{"formula": "FeSe2", "sg": "Pa-3", "case": "at 600 K", "xc": "r2SCAN meta-GGA", "lattice thermal conductivity [W/(m K)]": 9.9, "isotopically pure lattice thermal conductivity [W/(m K)]": 11, "lattice thermal conductivity in 100 nm grains [W/(m K)]": 7.8, "lattice thermal diffusivity [mm²/s]": 3.9, "isochoric heat capacity [MJ/(m³ K)]": 2.52, "heat capacity weighted anharmonic linewidth percent of frequency": 0.61}
{"formula": "triclinic Mg2MnNbO6", "sg": "P1, No. 1", "case": "at 600 K", "xc": "r²SCAN+U", "lattice thermal conductivity (a) [W/(m K)]": 4.3, "lattice thermal conductivity (b) [W/(m K)]": 4.0, "lattice thermal conductivity (c) [W/(m K)]": 4.2}